According to B2GP-PLYP-D3(BJ)//ωB97X-D3(BJ), the gas-phase ion-pair formation e⁻ + Nb(vinyl)F4 → NbF4⁻ + C2H3⁺ + e⁻ (remark: not checked against measurements) has a thermochemical threshold at 0 K of 9.78 eV. According to B2GP-PLYP-D3(BJ)//ωB97X-D3(BJ), the gas-phase ion-pair formation e⁻ + SiH2(NCO) → SiH(NCO)⁺ + H⁻ + e⁻ (remark: not checked against measurements) has a thermochemical threshold at 0 K of 10.71 eV. According to r2SCAN+rVV10, the etch step *Hf + *OH + HF(g) + NH3(g) → *Hf-F + H2O(g) + NH3(g) (HF turning OH into H2O, with NH3 as the proton's relay) on hydroxylated monoclinic HfO2(-111), with 2.3 terminal OH, 2.3 bridging OH and 2.3 H2O per nm² (1.31 nm² cell) (remark: not checked against measurements; a higher saddle may lie on the way; the saddle covers only a later part of the step) has a reaction barrier with respect to the path's starting point of 0.08 eV and an energy of the transition state relative to the isolated reactants of -2.15 eV. At the transition-state theory on optB88-vdW//r2SCAN+rVV10 level, the reaction [C4H12NSi]* + Mo(CO)6 → [C4H12NSi]Mo(CO)5* + CO at a full inhibitor layer of bis(dimethylamino)dimethylsilane (bound by SiMe2(NMe2)2 + H* → SiC4H12N* + C2H7N; 2.1 per nm²) on amorphous SiO2 with 4.1 OH/nm² (lateral cell area 1.45 nm², under 10 Pa of gas) (remark: not checked against measurements; one patch of a glass that a learned potential made; the slab has a lower form; with estimated vibrations) shows a log10 of the net turnover frequency in s⁻¹ at 150 °C, neglecting competing reactions of -11.9, a log10 of the net turnover frequency in s⁻¹ at 250 °C, neglecting competing reactions of -9.6 and a log10 of the net turnover frequency in s⁻¹ at 350 °C, neglecting competing reactions of -8.0. At the harmonic transition-state theory on r2SCAN+rVV10//rev-vdW-DF2 level, the elementary step HCHO* + * → CH2* + O* on NbSi2(10-12) with Si termination (remark: the same calculation in rev-vdW-DF2 missed its lab check on barriers; the surface itself rearranges) shows a lg(k_fwd/s⁻¹) at 200 °C of 4.1, a lg(k_fwd/s⁻¹) at 300 °C of 5.7, a lg(k_fwd/s⁻¹) at 400 °C of 6.9, a log₁₀(k_−1/s⁻¹), reverse step, per site with θ = 1 for each reacting adsorbate, T = 300 °C of -8.5 and a log10 of the reactive sticking coefficient at 300 °C of 0.0. At the r²SCAN level, an O atom (bonded to 4 In; 3.80 Å from the defect) at interstitial H (charge +1; as a hydroxyl; nearest metals Zn at 2.4 Å, In at 2.5 Å, Zn at 2.6 Å, In at 2.6 Å and In at 2.7 Å) in amorphous indium zinc oxide with an atomic In:Zn ratio of 1:1 (remark: not checked against measurements; a learned potential made the glass; without the cell's charged background, about 0.2 eV higher per unit of positive charge; with the core hole its sign may differ) shows an initial-state O 1s core-level shift (CLS) from the mean O binding energy in the defect-free film of 0.26 eV and an initial-state O 1s core-level shift (CLS) from the same atom's binding energy in the pristine structure of -0.08 eV. According to rev-vdW-DF2, the reaction Ti(cyclo[CCHCHCHCHCH])* → Ti* + cyclo[CCHCHCHCHCH]* on Si-terminated TiSi(210) (axes b < c < a) (remark: this method puts whole depositions too far uphill) has a ΔE of reaction with adsorbates at infinite separation of 1.95 eV. According to ωB97X-D3(BJ), the gas-phase adduct of CoCl2 with SiH4 preceding the silylation step that forms Co(SiH3)Cl and HCl (total spin 3/2) has a fragment spin population of reactant 1 of 2.89.